According to HSE06 hybrid DFT, an Au substitutional on Zn in Al2ZnBa2 (#12) (1 in every 7 substituted) has a substitutional energy of -0.9 eV.

At the PET-OMat-S+D3(BJ) (machine-learned potential) level, Ac4SiGeI4 (P2/m) shows a highest Γ-point phonon frequency of the simulation cell of 241.5 1/cm and a formation energy referenced to the R-3m phases of Ac2GeI2 and Ac2SiI2 of -0.103 meV per atom.